Calculated properties

PBEsol ΔSCF on r2SCAN+rVV10 geometries predicts that a surface Zn atom (bonded to 3 O, and to O of the adsorbate; 1.7 Å below the adsorbate-free surface's top heavy atom) beside intact adsorbed HCOOH on bare a-InGaZnO4 surface (adsorbed at an areal density of 0.86/nm²) (remark: its lab check passed, but had no case like this; one small patch, and a learned potential made the glass; at best metastable, as a reacted form is lower) has a zinc 2p3/2 core-electron binding energy shift (ΔCEBE) from the same level in the substrate of 0.47 eV.